a (001)-oriented Au$_{6}$Sn$_{2}$Bi surface in C2/c, monoclinic (3.5 Å thick) was studied in GGA-PBEsol, where its E$_{surf}$ equals 0.7 J m-2.
a (100)-oriented RhCo$_{2}$ surface in P4/nmm, tetragonal (6.5 Å thick) was studied in HSE06 hybrid DFT, where its N(E) within ~0.2 eV of E$_{F}$ equals 0.359 states/eV per atom, its degree of spin polarisation around E$_{F}$ equals -28.12 % and its maximum local spin moment equals 2.214 Bohr magnetons.